First-principles data

We ran PBEsol + harmonic transition-state theory on rescaled r2SCAN geometries and vibrations on S diffusing interstitially in Ta (tantalum metal) [Im-3m] (p(H2S) = p(H2) = 1 bar, assuming a dilute solution and no compound formation) (remark: not checked against measurements) and found that its log10 of the permeability in atoms/(m s) (100 °C) is 3.6, its log10 of the permeability in atoms/(m s) (400 °C) is 10.7 and its log10 of the permeability in atoms/(m s) (800 °C) is 14.1. We ran r2SCAN+rVV10 + harmonic transition-state theory on rescaled r2SCAN geometries and vibrations on P diffusing interstitially in TiSi (titanium monosilicide) [Pnma] (parallel to [010] (fastest direction), P2 pressure of 1 bar, dilute-solution approximation, ignoring compound precipitation) (remark: not checked against measurements) and found that its log10 of the permeability in atoms/(m s) (100 °C) is -29.1, its log10 of the permeability in atoms/(m s) (400 °C) is -8.5 and its log10 of the permeability in atoms/(m s) (800 °C) is 1.1. When F migration by the interstitial mechanism in Ti2AlN [P63/mmc] (in the fastest direction, within the (001) plane, under 1 bar each of HF and H2, as if the solution stayed dilute and no compound formed) is calculated with PBEsol + harmonic transition-state theory on rescaled r2SCAN geometries and vibrations (remark: not checked against measurements; one saddle of the network is mostly a move of host atoms, with an assumed prefactor), the log10 of the permeability in atoms/(m s) (100 °C) is -1.7, the log10 of the permeability in atoms/(m s) (400 °C) is 7.0 and the log10 of the permeability in atoms/(m s) (800 °C) is 11.2. We ran PBEsol + harmonic transition-state theory on rescaled r2SCAN geometries and vibrations on S diffusing interstitially in AlN2Ti [I41/amd] (S replacing N at rest, the N atom expelled, fastest in-plane direction of (001), 1 bar H2S + 1 bar H2, ideal dilute solution, no compound phase) (remark: not checked against measurements; the small cell strains the interstitial, raising its energy; the small cell strains the saddle, raising its energy; one saddle of the network is mostly a move of host atoms, with an assumed prefactor; a lower path may have been missed) and found that its log10 of the permeability in atoms/(m s) (100 °C) is -108.4, its log10 of the permeability in atoms/(m s) (400 °C) is -51.4 and its log10 of the permeability in atoms/(m s) (800 °C) is -24.8. We ran RPBE + harmonic transition-state theory on rescaled r2SCAN geometries and vibrations on F diffusing interstitially in WC (tungsten carbide) [P-6m2] (fluorine substitutes for and ejects a lattice carbon atom during migration, along [001], where diffusion is fastest, exposed to F2 gas at 1 bar, hypothetical dilute solid solution with no compound formed) (remark: not checked against measurements; a lower path may have been missed) and found that its log10 of the permeability in atoms/(m s) (100 °C) is -67.5, its log10 of the permeability in atoms/(m s) (400 °C) is -29.3 and its log10 of the permeability in atoms/(m s) (800 °C) is -11.5. When B migration by the interstitial mechanism in Fe [Im-3m] (ferromagnetic, under 1 bar each of B2H6 and H2, as if the solution stayed dilute and no compound formed) is calculated with PBEsol + harmonic transition-state theory on rescaled RPBE geometries and vibrations (remark: the same calculation in RPBE missed its lab check on diffusivities; beyond the dilute limit, so only a formal value), the log10 of the permeability in atoms/(m s) (400 °C) is 16.3 and the log10 of the permeability in atoms/(m s) (800 °C) is 20.7. We ran r2SCAN + harmonic transition-state theory on N migration by the interstitial mechanism in RuTi [Pm-3m] (under 1 bar each of NH3 and H2, as if the solution stayed dilute and no compound formed) (remark: not checked against measurements; beyond the dilute limit, so only a formal value) and found that its log10 of the permeability in atoms/(m s) (400 °C) is 5.3 and its log10 of the permeability in atoms/(m s) (800 °C) is 12.4. We ran r2SCAN+rVV10 + harmonic transition-state theory on rescaled r2SCAN geometries and vibrations on S diffusing interstitially in Mo2C (dimolybdenum carbide) [Pbcn] (in its stable configuration S displaces C and occupies its site, along [001], where diffusion is fastest, H2S and H2 partial pressures of 1 bar each, dilute limit assumed, compound formation neglected) (remark: not checked against measurements; the lowest interstitial has a host atom off its site, which may take a high barrier to reach; in the undisturbed crystal it would dissolve less, bind to vacancies more strongly and perhaps move faster; one saddle of the network is mostly a move of host atoms, with an assumed prefactor; reaching this path from the most stable site may cost more) and found that its log10 of the permeability in atoms/(m s) (100 °C) is -37.0, its log10 of the permeability in atoms/(m s) (400 °C) is -11.9 and its log10 of the permeability in atoms/(m s) (800 °C) is -0.1. We ran r2SCAN + harmonic transition-state theory on Br diffusing interstitially in AuAl2 (purple gold) [Fm-3m] (p(Br2) = 1 bar, dilute-solution approximation, compound formation neglected) (remark: not checked against measurements; the lowest interstitial has a host atom off its site, which may take a high barrier to reach; in the undisturbed crystal it would dissolve less, bind to vacancies much more strongly and perhaps move faster; the barrier differs much at the rougher settings that chose the path; reaching this path from the most stable site may cost more) and found that its log10 of the permeability in atoms/(m s) (100 °C) is -33.0, its log10 of the permeability in atoms/(m s) (400 °C) is -10.4 and its log10 of the permeability in atoms/(m s) (800 °C) is 0.1. When P migration by the interstitial mechanism in CoAl [Pm-3m] (under 1 bar each of PH3 and H2, as if the solution stayed dilute and no compound formed) is calculated with PBEsol + harmonic transition-state theory on rescaled r2SCAN geometries and vibrations (remark: not checked against measurements; run without spin, though r2SCAN would give the crystal moments; the small cell strains the interstitial, raising its energy; the small cell strains the saddle, raising its energy), the log10 of the permeability in atoms/(m s) (100 °C) is -52.0, the log10 of the permeability in atoms/(m s) (400 °C) is -18.6 and the log10 of the permeability in atoms/(m s) (800 °C) is -3.1. We ran r2SCAN+rVV10 + harmonic transition-state theory on rescaled r2SCAN geometries and vibrations on S diffusing interstitially in ZrN (zirconium mononitride) [Fm-3m] (S on the N sublattice in equilibrium, displaced N ejected, ambient 1 bar H2S plus 1 bar H2, dilute-limit, compound formation neglected) (remark: not checked against measurements; the lowest interstitial has a host atom off its site, which may take a high barrier to reach; in the undisturbed crystal it would dissolve less, bind to vacancies much more strongly and perhaps move faster; the small cell strains the interstitial, raising its energy; the small cell strains the saddle, raising its energy; a lower path may have been missed) and found that its log10 of the permeability in atoms/(m s) (100 °C) is -96.2, its log10 of the permeability in atoms/(m s) (400 °C) is -44.6 and its log10 of the permeability in atoms/(m s) (800 °C) is -20.5. We ran PBEsol + harmonic transition-state theory on rescaled r2SCAN geometries and vibrations on F diffusing interstitially in V (vanadium) [Im-3m] (p(F2) = 1 bar, dilute-solution approximation, compound formation neglected) (remark: not checked against measurements; run without spin, though r2SCAN would give the crystal moments; beyond the dilute limit, so only a formal value) and found that its log10 of the permeability in atoms/(m s) (100 °C) is 36.0, its log10 of the permeability in atoms/(m s) (400 °C) is 27.9 and its log10 of the permeability in atoms/(m s) (800 °C) is 24.2. When F diffusing interstitially in Al3Ni2 [P-3m1] (fastest direction, in the (001) plane, at 1 bar F2, assuming a dilute solution and no compound formation) is calculated with r2SCAN+rVV10 + harmonic transition-state theory on rescaled r2SCAN geometries and vibrations (remark: not checked against measurements; the barrier within one plane is at rougher settings; one saddle of the network is mostly a move of host atoms, with an assumed prefactor; one hop wasn't confirmed by a DFT saddle, so a barrier may be higher; reaching this path from the most stable site may cost more; beyond the dilute limit, so only a formal value), the log10 of the permeability in atoms/(m s) (100 °C) is 38.4, the log10 of the permeability in atoms/(m s) (400 °C) is 29.4 and the log10 of the permeability in atoms/(m s) (800 °C) is 25.2. When S diffusing interstitially in Ti (titanium) [P63/mmc] (fastest direction, in the (001) plane, at 1 bar S2, assuming a dilute solution and no compound formation) is calculated with PBEsol + harmonic transition-state theory on rescaled r2SCAN geometries and vibrations (remark: not checked against measurements; beyond the dilute limit, so only a formal value), the log10 of the permeability in atoms/(m s) (100 °C) is 41.2, the log10 of the permeability in atoms/(m s) (400 °C) is 30.7 and the log10 of the permeability in atoms/(m s) (800 °C) is 25.9. We ran r2SCAN+rVV10 + harmonic transition-state theory on rescaled r2SCAN geometries and vibrations on S diffusing interstitially in TaN (tantalum mononitride) [P-62m] (in its stable configuration S displaces N and occupies its site, along [001], where diffusion is fastest, H2S and H2 partial pressures of 1 bar each, dilute limit assumed, compound formation neglected) (remark: not checked against measurements; the small cell strains the interstitial, raising its energy; the small cell strains the saddle, raising its energy; one saddle of the network is mostly a move of host atoms, with an assumed prefactor; a lower path may have been missed) and found that its log10 of the permeability in atoms/(m s) (100 °C) is -105.1, its log10 of the permeability in atoms/(m s) (400 °C) is -49.8 and its log10 of the permeability in atoms/(m s) (800 °C) is -24.0. When Cl diffusing interstitially in Au (gold) [Fm-3m] (p(Cl2) = 1 bar, dilute-solution approximation, compound formation neglected) is calculated with r2SCAN+rVV10 + harmonic transition-state theory on rescaled r2SCAN geometries and vibrations (remark: not checked against measurements; the small cell strains the interstitial, raising its energy; the small cell strains the saddle, raising its energy; the barrier differs much at the rougher settings that chose the path), the log10 of the permeability in atoms/(m s) (100 °C) is -27.3, the log10 of the permeability in atoms/(m s) (400 °C) is -6.9 and the log10 of the permeability in atoms/(m s) (800 °C) is 2.7. When Cl diffusing interstitially in V2AlC (vanadium aluminum carbide) [P63/mmc] (fastest direction, in the (001) plane, at 1 bar Cl2, assuming a dilute solution and no compound formation) is calculated with PBEsol + harmonic transition-state theory on rescaled r2SCAN geometries and vibrations (remark: not checked against measurements; one saddle of the network is mostly a move of host atoms, with an assumed prefactor), the log10 of the permeability in atoms/(m s) (100 °C) is -45.5, the log10 of the permeability in atoms/(m s) (400 °C) is -17.5 and the log10 of the permeability in atoms/(m s) (800 °C) is -4.5. We ran RPBE + harmonic transition-state theory on rescaled r2SCAN geometries and vibrations on Cl migration by the interstitial mechanism in CoSi [P213] (under 1 bar of Cl2, as if the solution stayed dilute and no compound formed) (remark: not checked against measurements; the small cell strains the interstitial, raising its energy; the small cell strains the saddle, raising its energy; one saddle of the network is mostly a move of host atoms, with an assumed prefactor; an unconverged hop may be higher; a lower path may have been missed) and found that its log10 of the permeability in atoms/(m s) (100 °C) is -105.1, its log10 of the permeability in atoms/(m s) (400 °C) is -50.9 and its log10 of the permeability in atoms/(m s) (800 °C) is -25.8. When S diffusing interstitially in Ta2N (ditantalum nitride) [P-31m] (resting configuration: S substituting for N, displaced N atom pushed off its site, maximum-diffusivity direction within the (001) plane, P_S2 = 1 bar, dilute solution assumed, no compound formed) is calculated with r2SCAN + harmonic transition-state theory (remark: not checked against measurements; the lowest interstitial has a host atom off its site, which may take a high barrier to reach; in the undisturbed crystal it would dissolve less, bind to vacancies more strongly and perhaps move faster; one saddle of the network is mostly a move of host atoms, with an assumed prefactor; reaching this path from the most stable site may cost more), the log10 of the permeability in atoms/(m s) (100 °C) is -35.9, the log10 of the permeability in atoms/(m s) (400 °C) is -12.3 and the log10 of the permeability in atoms/(m s) (800 °C) is -1.3. When B diffusing interstitially in NbAl3 (niobium trialuminide) [I4/mmm] (highest-D direction, near-isotropic, exposed to B2H6 and H2 each at 1 bar, Henrian behavior and no compound precipitation assumed) is calculated with r2SCAN + harmonic transition-state theory (remark: not checked against measurements), the log10 of the permeability in atoms/(m s) (100 °C) is -25.1, the log10 of the permeability in atoms/(m s) (400 °C) is -1.5 and the log10 of the permeability in atoms/(m s) (800 °C) is 9.8. We ran r2SCAN + harmonic transition-state theory on C diffusing interstitially in HfN (hafnium mononitride) [Fm-3m] (C on the N sublattice in equilibrium, displaced N ejected, ambient 1 bar CH4 plus 1 bar H2, dilute-limit, compound formation neglected) (remark: not checked against measurements; reaching this path from the most stable site may cost more) and found that its log10 of the permeability in atoms/(m s) (100 °C) is -72.4, its log10 of the permeability in atoms/(m s) (400 °C) is -27.7 and its log10 of the permeability in atoms/(m s) (800 °C) is -6.8. When P diffusing interstitially in Ni2Si (dinickel silicide) [Pnma] (parallel to [010], the direction of highest diffusivity, in P2 gas at 1 bar, treated as a dilute solid solution with no compound phases, at equilibrium P replaces one Si and pushes it off its site) is calculated with r2SCAN+rVV10 + harmonic transition-state theory on rescaled r2SCAN geometries and vibrations (remark: not checked against measurements; the lowest interstitial has a host atom off its site, which may take a high barrier to reach; in the undisturbed crystal it would dissolve less, bind to vacancies more strongly and perhaps move faster; the small cell strains the saddle, raising its energy; reaching this path from the most stable site may cost more), the log10 of the permeability in atoms/(m s) (100 °C) is -24.7, the log10 of the permeability in atoms/(m s) (400 °C) is -5.9 and the log10 of the permeability in atoms/(m s) (800 °C) is 2.9. When F migration by the interstitial mechanism in W2C [P-31m] (in the fastest direction, within the (001) plane, under 1 bar each of HF and H2, as if the solution stayed dilute and no compound formed) is calculated with PBEsol + harmonic transition-state theory on rescaled r2SCAN geometries and vibrations (remark: not checked against measurements; reaching this path from the most stable site may cost more), the log10 of the permeability in atoms/(m s) (100 °C) is -39.2, the log10 of the permeability in atoms/(m s) (400 °C) is -13.9 and the log10 of the permeability in atoms/(m s) (800 °C) is -2.0.